Compound	Space group	Method	V/N [Å³ per atom]
Al1 Ba2 Ga2	#12	r2SCAN	29.8
Ag5 Br2 Cl5	#2	r2SCAN+rVV10	22.5
Ag1 In3 La1 Pd2 Y2	#38	r2SCAN	23.1
B2 C1 N1 Pd2 Y2	#99	r2SCAN	13.3
La3 S7 Sc2	#12	r2SCAN	23.5
La6CuSn2	P-62m	r2SCAN	31.7
Au8In2Si	Cm	r2SCAN	19.0
Cu1 Mg3 Pd6	#11	r2SCAN	15.0
Au3 Ba1 Pd2	#191	r2SCAN	20.8
O6 Pa1 Sr3	#148	r2SCAN	17.9
Ir2 Ni1 Pt2 Rh4	#12	r2SCAN	13.9
Ca1 Hf2 Ni9	#166	r2SCAN	13.2
Fr1 Hg1 Sn1	#8	r2SCAN	40.4
Ag2 Cs2 S2 Se2 Zr1	#5	r2SCAN+rVV10	29.9
Cu2 F1 S1	#74	r2SCAN	13.9
Fe1 Fr1 Te2	#71	r2SCAN+rVV10	38.4
Ni1 Pt1 Ti2	#59	r2SCAN	14.9
Ca1 Cu1 Sc1 Se3	#11	r2SCAN	22.1
Cu1 In4 Ni1	#123	r2SCAN	20.1
Ga1 Ru1 Sc1	#74	r2SCAN	16.4
Np1 O6 Sr2 V1	#14	r2SCAN+U	13.6
MgRuZn4	Immm	r2SCAN	14.2
O24 Ti7 Zr5	#7	r2SCAN	10.7
Sr3BiFe2O9	P-3m1	r2SCAN+U	12.7
Nb1 Ni14 Ti1	#123	r2SCAN	11.1
Ag1 Cu1 Ga2	#160	r2SCAN	15.4
Co1 H4 Rb1	#12	r2SCAN	12.2
C2 In1 Sn1 Ta4	#187	r2SCAN	15.6
CsIn2PuBr6	P1	r2SCAN+rVV10	37.0
C10H12CuN8O	#2	r2SCAN+rVV10	9.8
In1 Pd1 Pt1 Y1	#164	r2SCAN	20.2
TiFe4Rh	F-43m	r2SCAN	13.0